Calculated properties

With DFT-r2SCAN, we obtain for Ni solute at the (10-13)[1-210] symmetrical tilt grain boundary in hcp Ru (Γ = 1/0.67 atoms/nm²) (remark: not checked against measurements; the host has moments that may be an artifact) an E<sub>seg</sub>^FS (substitutional site in bulk Ru → as-cleaved surface site, negative = bound) of -0.65 eV.
With DFT-r2SCAN, we obtain for interfacial Cl at coincident Ru(0001)/TaN(0001) (WC type, N-terminated) (1 solute per 1.01 nm², 16:13 surface unit cell match, twist angle 13.9°, TaN strain 2.2% and 2.2%) (remark: not checked against measurements; an idealized interface, with no sites tried inside the TaN; the fracture surfaces are metastable) a ΔE<sub>seg</sub>^s, bulk Ru substitutional site → Ru fracture surface (negative if segregation is favored) of -6.35 eV.